According to r2SCAN+rVV10//rev-vdW-DF2, the reaction (CH3)2NNH2* → N(CH3)2* + NH2* on Ru(0001) precovered with 1.3 hfac per nm² (1.59 nm² cell, hfac: hexafluoroacetylacetonate) (remark: the same calculation in rev-vdW-DF2 missed its lab check on clean surfaces' barriers) has an activation barrier relative to the adsorbed reactant of 0.68 eV.
According to rev-vdW-DF2, SiH3CH3* → CH3* + SiH3* on Si-terminated NiSi2(111) with 5.2 CH2CHCH2 nm⁻² preadsorbed (1.15 nm² surface supercell) (remark: this method missed its lab check on clean surfaces' barriers; the surface itself rearranges; the layer has a lower arrangement that the search missed; the barrier may be too high, as the path starts above the reactants' lowest state; the layer rearranges into a higher form than its reference, and a lower one may exist; the search may have missed a lower arrangement of the layer) has an activation barrier relative to the adsorbed reactant of 3.34 eV and an Ea,rev (from separately adsorbed products) of 3.20 eV.
According to RPBE//rev-vdW-DF2, the reaction AlH3(N(CH3)3)* → AlH2(N(CH3)3)* + H* on Al-terminated θ-CuAl2(001) precovered with 1.1 hfac per nm² (1.83 nm² cell, hfac: hexafluoroacetylacetonate) has an activation barrier relative to the adsorbed reactant of 0.40 eV and an ETS − E(gas-phase reactant) of -0.61 eV.
According to RPBE//rev-vdW-DF2, the reaction Ni(dmap)2* → Ni(dmap)* + dmap* on Ni/Si-terminated NiSi(111) precovered with 2.6 Si per nm² (1.54 nm² cell, dmap: 1-dimethylamino-2-propoxide) (remark: the path may rise further; only an estimate, as no saddle converged) has an activation barrier relative to the adsorbed reactant of 0.55 eV and an ETS − E(gas-phase reactant) of 0.25 eV.
According to RPBE//rev-vdW-DF2, SiH(CH3)3* → SiH(CH3)2* + CH3* on Cu(111) (remark: a lower path, on which other bonds change too, may exist; only an estimate, as no saddle converged; the reactant is unbound in this method, so this means little) has an activation barrier relative to the adsorbed reactant of 1.68 eV.
At the r2SCAN+rVV10//rev-vdW-DF2 level, the reaction Hf(CH3O)(MeCp)2(NH)* → Hf(CH3OH)(MeCp)2N* on Hf/N-terminated HfN(100) (remark: the same calculation in rev-vdW-DF2 missed its lab check) shows an activation barrier relative to the adsorbed reactant of 2.75 eV.
At the r2SCAN+rVV10//rev-vdW-DF2 level, the reaction Al(CH3CH(CH2)CH3)3* → Al(CH3CH(CH2)CH3)2* + CH3CH(CH2)CH3* on Al-terminated RuAl(100) precovered with 1.9 acac per nm² (1.61 nm² cell, acac: acetylacetonate) (remark: the same calculation in rev-vdW-DF2 missed its lab check on clean surfaces' barriers; the barrier may be too high, as the path starts above the reactants' lowest state; only an estimate, as no saddle converged) shows an activation barrier relative to the adsorbed reactant of 0.92 eV.
At the optB88-vdW//rev-vdW-DF2 level, the reaction CH3CHCH3* → CH3CHCH2* + H* on Si/Ti-terminated C54-TiSi2(131) (axes a < b < c) (remark: the same calculation in rev-vdW-DF2 missed its lab check) shows an activation barrier relative to the adsorbed reactant of 0.69 eV.